Computed values

According to r2SCAN+SOC, Sc2Pd2CuAu in Amm2 has a D(E) averaged from about 0.2 eV below to about 0.2 eV above EF of 0.559 states/eV per atom.